Simulation summary

## Hg$_2$SO$_4$ (P2/c, no. 13)
PBEsol results
electron band mass: 0.36 m_e

## CaLi$_2$Ge (Fm$\bar{3}$m, no. 225), $\mathrm{V_{Li}}^{0}$ center, cell size N$_{atoms}$ = 64
vdW-DF-cx results
calculated energy separation between the highest filled and lowest empty states: 0.000 eV